With r2SCAN+U, we obtain for NaMo2O4 (space group P2/m, No. 10) a largest atomic moment of 1.74 μB, a magnetisation of 0.00 T and a lead of parallel spins over the best other order of -58 meV per magnetic atom.